First-principles data

Cs2SnPbBr6 in P4/m was studied in DFT-HSE06, where its mixing energy relative to CsPbBr3 and CsSnBr3 in the P4/mbm structure equals 1.896 meV/atom.